Calculated properties

## Ti$_{15}$CrPb$_{16}$O$_{48}$ (#139)
r²SCANh results
volume: 12.1 Å³ per atom

## OsY$_{11}$F$_{36}$ (#1)
r²SCAN results
volume: 11.4 Å³ per atom

## SnP$_{2}$Se$_{6}$ (#146)
r²SCAN+rVV10 results
volume: 26.1 Å³ per atom

## Na$_{2}$RbBN$_{2}$ (#139)
r²SCAN results
volume: 15.7 Å³ per atom

## calcium polonide (CaPo) (#225)
r²SCAN+rVV10 results
volume: 34.4 Å³ per atom

## MgZn4O5 (I4/m)
r²SCAN+rVV10 results
volume: 9.6 Å³ per atom

## HfS2 (Fd-3m)
r²SCAN results
volume: 23.1 Å³ per atom

## Al$_{24}$Sr$_{16}$SbO$_{48}$Se$_{3}$ (#216)
r²SCAN results
volume: 17.7 Å³ per atom